[r²SCAN] Co2MgO4 in No. 227, temperature: 300: κ_L along the highest-κ direction at 300 K (r2SCAN, BTE) = 64.28 W m-1 K-1, average LTC at 300 K excluding isotope scattering, from r2SCAN Boltzmann transport calculations = 65.04 W m-1 K-1, four-phonon contribution to the total scattering rate of heat-carrying phonons at 300 K (BTE, r2SCAN) = 2.0 %, phonon mean-free-path at a normalised accumulated thermal conductivity of 0.5 at 300 K (Peierls–Boltzmann equation, r²SCAN) = 199.9 nm, lattice thermal conductivity along the a axis at 300 K from the Boltzmann transport equation with r2SCAN = 64.28 W m-1 K-1, lattice thermal conductivity along the b axis at 300 K (BTE, r2SCAN) = 64.28 W m-1 K-1
[r²SCAN] Ag2PdLi2 in No. 123: ħω_p (r²SCAN) = 7.06 eV, r2SCAN square-wire resistivity ρ (w = 8 nm, T = 300 K) = 15.4 μΩ·cm, r2SCAN electron-phonon resistivity at 77 K in the Ziman approximation = 0.82 μΩ·cm, Drude transport lifetime τ_tr at T = 300 K = 21.8 fs, r2SCAN relative temperature coefficient of the electron-phonon resistivity, d(ln ρ)/dT, at 300 K = 0.368 % per K, maximum-to-minimum directional resistivity ratio from the r²SCAN functional = 1.00